Calculated properties

Q: What does DFT (r2SCAN) give for arsenic in an interstitial position in B4C in Cm (remark: the spin is unsure; a lower state may be missing; the guest may have taken a host atom's site)?
A: The number of unpaired electrons (q = +3) is 0.0, the number of unpaired electrons (q = +2) is 1, the number of unpaired electrons (q = +1) is 0.0 and the As site-projected magnetic moment inside the PAW augmentation sphere, defect charge +2 is 0.09 μB.

Q: What does DFT (r2SCAN) give for Cr on Zr's site in Pb2ZrTiO6 in R3m?
A: The number of unpaired electrons (q = +2) is 0.0, the number of unpaired electrons (q = +1) is 1, the number of unpaired electrons (q = 0) is 2, the number of unpaired electrons (q = -1) is 3, the Cr site-projected magnetic moment inside the PAW augmentation sphere, defect charge +1 is 1.02 μB and the Cr site-projected magnetic moment inside the PAW augmentation sphere, defect charge 0 is 1.85 μB.

Q: What does DFT (r2SCAN) give for arsenic on the lead site in tetragonal PbTiO3?
A: The number of unpaired electrons (q = +1) is 0.0 and the number of unpaired electrons (q = 0) is 1.

Q: What does r²SCAN+rVV10 give for molybdenum on the antimony site in rhombohedral Sb2Te3 (remark: the spin is unsure)?
A: The number of unpaired electrons (q = 0) is 3 and the Mo site-projected magnetic moment inside the PAW augmentation sphere, defect charge 0 is 2.43 μB.

Q: What does DFT (r2SCAN) give for copper on the silicon site in ordered Ge0.25Si0.75 in P-4m2 (ordered alloy, Wyckoff position 2g with 2 Si and 2 Ge neighbors at an average distance of 2.38 Å) (remark: the spin is unsure)?
A: The number of unpaired electrons (q = 0) is 1, the number of unpaired electrons (q = -1) is 0.0, the number of unpaired electrons (q = -2) is 1, the Cu site-projected magnetic moment inside the PAW augmentation sphere, defect charge 0 is 0.14 μB and the Cu site-projected magnetic moment inside the PAW augmentation sphere, defect charge -2 is 0.12 μB.

Task: estimate the DFT (r2SCAN) result for cerium on the aluminum site in wurtzite AlN in P63mc (remark: the spin is unsure).
Answer: number of unpaired electrons (q = +1) 0.0, number of unpaired electrons (q = 0) 1, number of unpaired electrons (q = -1) 2, Ce site-projected magnetic moment inside the PAW augmentation sphere, defect charge 0 0.85 μB and Ce site-projected magnetic moment inside the PAW augmentation sphere, defect charge -1 1.23 μB

Q: What does DFT (r2SCAN) give for zinc in an interstitial position in YAG (Y3Al5O12) (remark: the spin is unsure; a lower state may be missing)?
A: The number of unpaired electrons (q = +2) is 0.0, the number of unpaired electrons (q = +1) is 1, the number of unpaired electrons (q = 0) is 0.0 and the Zn site-projected magnetic moment inside the PAW augmentation sphere, defect charge +1 is 0.25 μB.

Q: What does DFT (r2SCAN) give for potassium on the zirconium site in ZrO2 in Pca21?
A: The number of unpaired electrons (q = +3) is 0.0, the number of unpaired electrons (q = +1) is 0.0, the number of unpaired electrons (q = 0) is 1, the number of unpaired electrons (q = -1) is 0.0, the number of unpaired electrons (q = -2) is 1 and the number of unpaired electrons (q = -3) is 0.0.

Q: What does DFT (r2SCAN) give for cerium on the zinc site in wurtzite ZnO?
A: The number of unpaired electrons (q = +2) is 0.0, the number of unpaired electrons (q = +1) is 1 and the Ce site-projected magnetic moment inside the PAW augmentation sphere, defect charge +1 is 0.77 μB.

Q: What does DFT (r2SCAN) give for cerium on the silicon site in β-Si3N4 (remark: the spin is unsure)?
A: The number of unpaired electrons (q = +1) is 1, the number of unpaired electrons (q = 0) is 0.0, the number of unpaired electrons (q = -1) is 1, the number of unpaired electrons (q = -2) is 2, the Ce site-projected magnetic moment inside the PAW augmentation sphere, defect charge +1 is 0.00 μB and the Ce site-projected magnetic moment inside the PAW augmentation sphere, defect charge -1 is 0.90 μB.

Task: estimate the DFT (r2SCAN) result for Be on Hf's site in monoclinic HfO2 in P21/c.
Answer: number of unpaired electrons (q = +2) 0.0, number of unpaired electrons (q = +1) 1, number of unpaired electrons (q = 0) 0.0, number of unpaired electrons (q = -1) 1 and number of unpaired electrons (q = -2) 0.0

Task: estimate the r²SCAN+rVV10 result for palladium on the molybdenum site in molybdenite (MoS2) in P63/mmc (remark: the spin is unsure).
Answer: number of unpaired electrons (q = +1) 1 and Pd site-projected magnetic moment inside the PAW augmentation sphere, defect charge +1 0.05 μB

Task: estimate the DFT (r2SCAN) result for iodine on the carbon site in zinc-blende SiC.
Answer: number of unpaired electrons (q = +3) 0.0, number of unpaired electrons (q = +2) 1, number of unpaired electrons (q = +1) 0.0 and I site-projected magnetic moment inside the PAW augmentation sphere, defect charge +2 0.01 μB

Task: estimate the DFT (r2SCAN) result for tantalum on the gallium site in 3C-GaP (remark: the spin is unsure).
Answer: number of unpaired electrons (q = +2) 0.0, number of unpaired electrons (q = +1) 1, number of unpaired electrons (q = 0) 2, Ta site-projected magnetic moment inside the PAW augmentation sphere, defect charge +1 0.59 μB and Ta site-projected magnetic moment inside the PAW augmentation sphere, defect charge 0 1.08 μB

Task: estimate the DFT (r2SCAN) result for copper in an interstitial position in rhombohedral BaTiO3 (remark: the spin is unsure; a lower state may be missing).
Answer: number of unpaired electrons (q = +3) 0.0, number of unpaired electrons (q = +2) 1, number of unpaired electrons (q = +1) 0.0 and Cu site-projected magnetic moment inside the PAW augmentation sphere, defect charge +2 0.53 μB

Q: What does DFT (r2SCAN) give for yttrium on the boron site in cubic BN?
A: The number of unpaired electrons (q = +1) is 1 and the number of unpaired electrons (q = 0) is 0.0.

Q: What does r²SCAN+rVV10 give for antimony on the tellurium site in ZnTe in F-43m?
A: The number of unpaired electrons (q = 0) is 1 and the number of unpaired electrons (q = -1) is 0.0.

Task: estimate the DFT (r2SCAN) result for titanium on the tungsten site in WO3 in P21/c.
Answer: number of unpaired electrons (q = +2) 0.0, number of unpaired electrons (q = +1) 1, number of unpaired electrons (q = 0) 0.0 and number of unpaired electrons (q = -2) 0.0

Q: What does DFT (r2SCAN) give for carbon on the oxygen site in rutile GeO2?
A: The number of unpaired electrons (q = 0) is 0.0, the number of unpaired electrons (q = -1) is 1 and the C site-projected magnetic moment inside the PAW augmentation sphere, defect charge -1 is 0.46 μB.

Q: What does DFT (r2SCAN) give for ruthenium on the lithium site in ferroelectric LiTaO3 (remark: the spin is unsure)?
A: The number of unpaired electrons (q = +5) is 2, the number of unpaired electrons (q = +4) is 3, the number of unpaired electrons (q = +3) is 2, the number of unpaired electrons (q = +2) is 1, the number of unpaired electrons (q = +1) is 0.0 and the number of unpaired electrons (q = 0) is 1.

Q: What does DFT (r2SCAN) give for Au on Hf's site in HfZrO4 in P-1 (an ordered alloy) (remark: the spin is unsure)?
A: The number of unpaired electrons (q = +1) is 0.0, the number of unpaired electrons (q = -1) is 0.0, the number of unpaired electrons (q = -2) is 1, the number of unpaired electrons (q = -3) is 0.0 and the Au site-projected magnetic moment inside the PAW augmentation sphere, defect charge -2 is 0.51 μB.

Task: estimate the DFT (r2SCAN) result for arsenic on the oxygen site in periclase (MgO) (remark: the spin is unsure).
Answer: number of unpaired electrons (q = -1) 0.0, As site-projected magnetic moment inside the PAW augmentation sphere, defect charge +4 0.33 μB, As site-projected magnetic moment inside the PAW augmentation sphere, defect charge +2 1.07 μB, As site-projected magnetic moment inside the PAW augmentation sphere, defect charge +1 0.73 μB and As site-projected magnetic moment inside the PAW augmentation sphere, defect charge 0 0.37 μB

Q: What does DFT (r2SCAN) give for calcium on the aluminum site in ordered In0.125Al0.875N in Cm (alloy with ordered site occupancy, 2a crystallographic site with 4 adjacent nitrogen atoms, 1.91 Å away on average)?
A: The number of unpaired electrons (q = 0) is 1 and the number of unpaired electrons (q = -1) is 0.0.

Q: What does DFT (r2SCAN) give for carbon on the fluorine site in α-AlF3 in R-3c (remark: the spin is unsure)?
A: The number of unpaired electrons (q = +3) is 0.0, the number of unpaired electrons (q = +2) is 1, the number of unpaired electrons (q = +1) is 0.0, the number of unpaired electrons (q = 0) is 1, the number of unpaired electrons (q = -1) is 2 and the number of unpaired electrons (q = -2) is 1.

Task: estimate the DFT (r2SCAN) result for nitrogen in an interstitial position in c-In2O3 (remark: the spin is unsure; a lower state may be missing).
Answer: number of unpaired electrons (q = +3) 0.0, number of unpaired electrons (q = +2) 1, number of unpaired electrons (q = +1) 2, number of unpaired electrons (q = 0) 1, N site-projected magnetic moment inside the PAW augmentation sphere, defect charge +2 0.50 μB and N site-projected magnetic moment inside the PAW augmentation sphere, defect charge +1 0.78 μB

Q: What does DFT (r2SCAN) give for platinum on the aluminum site in alpha-Al2O3 in R-3c (remark: the spin is unsure)?
A: The number of unpaired electrons (q = +2) is 1, the number of unpaired electrons (q = +1) is 0.0, the number of unpaired electrons (q = 0) is 1, the number of unpaired electrons (q = -1) is 2, the number of unpaired electrons (q = -3) is 0.0 and the Pt site-projected magnetic moment inside the PAW augmentation sphere, defect charge +2 is 0.33 μB.

Q: What does DFT (r2SCAN) give for W on Mg's site in rutile MgF2 in P42/mnm (remark: the spin is unsure)?
A: The number of unpaired electrons (q = +4) is 0.0, the number of unpaired electrons (q = +3) is 1, the number of unpaired electrons (q = +2) is 2, the number of unpaired electrons (q = +1) is 3, the number of unpaired electrons (q = 0) is 2 and the number of unpaired electrons (q = -2) is 4.

Q: What does DFT (r2SCAN) give for cobalt in an interstitial position in diamond-cubic Ge in Fd-3m (remark: a lower state may be missing)?
A: The number of unpaired electrons (q = +1) is 2, the number of unpaired electrons (q = 0) is 1, the Co site-projected magnetic moment inside the PAW augmentation sphere, defect charge +1 is 1.78 μB and the Co site-projected magnetic moment inside the PAW augmentation sphere, defect charge 0 is 1.15 μB.

Task: estimate the DFT (r2SCAN) result for substitutional tungsten in C in Fd-3m (remark: the spin is unsure).
Answer: number of unpaired electrons (q = +2) 0.0, number of unpaired electrons (q = +1) 1, number of unpaired electrons (q = 0) 2, number of unpaired electrons (q = -1) 1, W site-projected magnetic moment inside the PAW augmentation sphere, defect charge +1 0.83 μB and W site-projected magnetic moment inside the PAW augmentation sphere, defect charge 0 1.61 μB

Task: estimate the DFT (r2SCAN) result for Ni on Ge's site in zinc-blende GeSi in F-43m.
Answer: number of unpaired electrons (q = 0) 0.0, number of unpaired electrons (q = -1) 1, number of unpaired electrons (q = -2) 0.0 and Ni site-projected magnetic moment inside the PAW augmentation sphere, defect charge -1 0.34 μB

Q: What does DFT (r2SCAN) give for interstitial W in anatase TiO2 in I41/amd (remark: the spin is unsure; a lower state may be missing)?
A: The number of unpaired electrons (q = +6) is 0.0, the number of unpaired electrons (q = +5) is 1, the number of unpaired electrons (q = +4) is 0.0, the number of unpaired electrons (q = +2) is 0.0 and the W site-projected magnetic moment inside the PAW augmentation sphere, defect charge +5 is 0.55 μB.

Task: estimate the DFT (r2SCAN) result for antimony on the aluminum site in ordered Ga0.125Al0.875N in Cm (ordered alloy, Wyckoff position 4b, coordinated by 4 N at an average distance of 1.89 Å).
Answer: number of unpaired electrons (q = +2) 0.0, number of unpaired electrons (q = +1) 1, number of unpaired electrons (q = 0) 0.0, number of unpaired electrons (q = -1) 1, number of unpaired electrons (q = -2) 0.0 and Sb site-projected magnetic moment inside the PAW augmentation sphere, defect charge +1 0.15 μB